[PBE+D3(BJ)] AgCd₂CCl (Imma, No. 74), Ima2 order (remark: doubtful: it includes the strain energy of another functional's geometry): ΔE vs. P4mm order = -9.516 meV/atom